Calculated properties

Q: What does SevenNet-l3i5 (machine-learned potential) give for CoFe9Mn2 [P-6m2] (remark: not the ground state)?
A: The compression modulus is 297 GPa.

Q: What does DFT (PBEsol) give for Ti5Co6Cu [Immm]?
A: The compression modulus is 200 GPa.

Task: estimate the DFT (PBEsol) result for Ge2PtTaZr [Cm].
Answer: compression modulus 181 GPa

Task: estimate the SevenNet-0+D3(BJ) (machine-learned potential) result for BaYNO [Pca21].
Answer: compression modulus 67 GPa

Task: estimate the DFT (r2SCAN) result for Br2Cs2I2Pt [Pmm2].
Answer: compression modulus 9 GPa

Q: What does PET-OMat-S (machine-learned potential) give for Al4Co3Mn [P4/mmm]?
A: The compression modulus is 162 GPa.

Q: What does PET-MAD-S 1.6 (machine-learned potential) give for Sb3W2 [C2/m]?
A: The compression modulus is 100 GPa.

Q: What does MACE-MPA-0 (machine-learned potential) give for Hf10Ga6N [P-31m]?
A: The compression modulus is 122 GPa.